Calculated properties

Within r2SCAN, monoclinic Y₃C₂ (C2/m) is found to have a bulk modulus B of 79 GPa.
In2(CN2)3 (P63/mcm) was studied in r2SCAN, where its bulk modulus B equals 47 GPa.
Within r2SCAN, orthorhombic MgGa₃SnP₅ (C222₁) is found to have a bulk modulus B of 77 GPa.
Within r²SCAN+rVV10, Ti9GeAs8 (P-6m2) is found to have a bulk modulus B of 128 GPa.
monoclinic BaIn₄O₇ (C2/c) was studied in r2SCAN, where its bulk modulus B equals 66 GPa.
Within r²SCAN+rVV10, orthorhombic BaLaPdAu (Pmmn) is found to have a bulk modulus B of 46 GPa.
Within r2SCAN, orthorhombic calcium uranate (Cmmm) is found to have a bulk modulus B of 115 GPa.
Within r2SCAN, monoclinic Ca₂La₄CoGe₅ (P2₁/m) is found to have a bulk modulus B of 55 GPa.
orthorhombic HfTi₂ZnGa₆Al₂ (Pmmm) was studied in r2SCAN, where its bulk modulus B equals 111 GPa.
Within r²SCAN+U, rhombohedral Co₂Pt₃O₈ (R-3m) is found to have a bulk modulus B of 141 GPa.
Within r2SCAN, tetragonal Mn₂FeGa₃ (P4/mmm) is found to have a bulk modulus B of 113 GPa.
Within r2SCAN, monoclinic Cu₂Nb₈O₂₁ (C2/m) is found to have a bulk modulus B of 225 GPa.
Within r2SCAN, rhombohedral Ni₂ZnSi₃ (R3m) is found to have a bulk modulus B of 158 GPa.
tetragonal Fe₃Au₂Al₂ (I4/mmm) was studied in r2SCAN, where its bulk modulus B equals 149 GPa.
cubic Ca₆TiO₈ (Fm-3m) was studied in r2SCAN, where its bulk modulus B equals 115 GPa.
triclinic Ag₂Ti₄O₉ (P-1) was studied in PBEsol, where its bulk modulus B equals 77 GPa.
Within r2SCAN, orthorhombic ZnAlON (Pmn2₁) is found to have a bulk modulus B of 166 GPa.
CaMgAl4C4 (P-3m1) was studied in r2SCAN, where its bulk modulus B equals 138 GPa.
monoclinic Sc₆Ta₂C₇ (C2/m) was studied in r2SCAN, where its bulk modulus B equals 184 GPa.
Within r²SCAN+rVV10, GeSi3H2Br2 (Pm) is found to have a bulk modulus B of 26 GPa.
Within r2SCAN, BaTmCuS3 (Pnma) is found to have a bulk modulus B of 57 GPa.
triclinic CaU₂O₂Cl₁₀ (P-1) was studied in r²SCAN+rVV10, where its bulk modulus B equals 13 GPa.
monoclinic Sr₅Nb₂O₁₀ (C2) was studied in r²SCAN+rVV10, where its bulk modulus B equals 103 GPa.
Within r2SCAN, W35C37 (Cm) is found to have a bulk modulus B of 390 GPa.